PBEsol predicts that AgCuCl2 (P3m1) (remark: doubtful: the gap is so narrow that the bands may be inverted) has a hole mass (harmonic mean over directions) of 0.645 m_e. Stillinger-Weber (force field) gives HgZn2Te3 (P3m1, No. 156) (remark: without LO-TO splitting) a top optical phonon of 271 cm-1. PBEsol gives PbSi3C4(11-20) surface (P3m1, No. 156) (slab thickness = 8.1 Å) a mean distance to the nearest neighbour of 1.852 Å, a distance between the film's outermost nuclei of 8.427 Å and a shortest distance between two atoms of 1.415 Å. CHGNet 0.3.0 (machine-learned potential) predicts that Ge11AsSi4 (Cm) (middle pair) has an interaction energy of the pair (negative for attraction) of 0.021 eV. LDA gives Sn3SSe5 (P31m, No. 157) a mean electron mass of 0.31 m_e. PBEsol predicts that PbSnSSe(11-20) surface (R3m, No. 160) (slab thickness = 4.3 Å) has a surface energy of 0.3 J/m2. PBE predicts that HfZrTi2O8 (C222, No. 21) (remark: doubtful: the cell and its end members may not have kept one structure) has an energy of mixing from HfTiO4 and ZrTiO4 in the I-4m2 structure of 0.726 meV/atom. PBEsol predicts that monoclinic KO3Cl(010) surface (P2_1/m, No. 11) (slab thickness = 11.2 Å) has an electron affinity of 1.6 eV. r2SCAN predicts that a neutral native N interstitial in Sc3InAl2N6 (P4mm, No. 99) (48 atoms/cell) (remark: doubtful) has a net spin moment of the cell of 0.111 μB and a largest spin moment on one atom of 0.018 μB. HSE06@PBE predicts that a sheet of NbS2Br2 (P-1) (2 layers) has an electron affinity of 3.4 eV. PBEsol gives anti-CdI2-type CTa2(11-20) surface (slab thickness = 6.2 Å) a mean distance to the nearest neighbour of 2.114 Å, a distance between the film's outermost nuclei of 4.571 Å and a shortest distance between two atoms of 2.089 Å. PBEsol gives the (11-20) surface of InGaBP3 (P3m1) (7.5 Å film) a surface energy of 0.4 J/m2. PET-OMat-S (machine-learned potential) gives Zr4CN3 (C2/m) a bulk modulus of 232 GPa. PW91 gives SnSiO4(110) surface (C222_1, No. 20) (slab thickness = 10.2 Å) an electron affinity of 5.9 eV. PBEsol predicts that the (001) surface of C54 TiSi2 (Fddd) (12.7 Å film) has a work function of 3.7 eV. Experiment gives TiSi2 (Fddd) a work function of 3.95 eV. PBE gives TaW2MoP4 (Pmm2, No. 25) a lattice constant a of 3.258 Å, a lattice constant b of 6.470 Å and a lattice constant c of 5.653 Å. PBE gives epsilon-Bi2O3(001) surface (slab thickness = 8.4 Å) an ionization energy of 6.4 eV. PET-OMat-S (machine-learned potential) gives FeNiSi (Cmcm, No. 63) (remark: not the ground state) an energy of formation of -0.3 eV/atom. r2SCAN gives Al3P2As(010) surface (Imm2, No. 44) (slab thickness = 11.8 Å) an electron affinity of 4.4 eV. rigid-ion Morse (force field) predicts that Mg3ZnO4(110) surface (P4/mmm, No. 123) (slab thickness = 10.7 Å) has a surface energy of 1.1 J/m2. revPBE gives wurtzite ZnS (P63mc) (remark: doubtful: it includes the strain energy of another functional's geometry) an energy of formation of -0.8 eV/atom. In the lab, ZnS (sphalerite, F-43m) shows a formation enthalpy of -202.9 kJ/mol (298 K). PBE gives HfWO4(010) surface (Pmmm, No. 47) (slab thickness = 17.1 Å) a work function of 3.3 eV. HSE06@PBE predicts that In2GeSiO7 (Cm, No. 8) has a calculated widest gap near the Fermi level of 4.197 eV and a calculated gap between filled and empty levels of 4.197 eV. PBEsol gives a B atom occupying a C lattice site in cubic TiC (1 out of 16) a density of states within about 0.4 eV of the Fermi level of 0.174 states/eV per atom.